First-principles data

1. a-SiO2 functionalized with OH at 4.1 groups/nm², B atom (bonded to 3 F, and to O of the surface) of intact adsorbed BF3, adsorbed at an areal density of 0.69/nm²: r²SCAN ΔSCF on r²SCAN+rVV10 geometries (remark: its lab check passed, but had no case like this; one small patch, and a learned potential made the glass; the surface is metastable, as it has a lower form; at best metastable, as a reacted form is lower) core-level B 1s binding energy (from the vacuum level of the adsorbate-free surface, calibrated to one measured line) 200.70 eV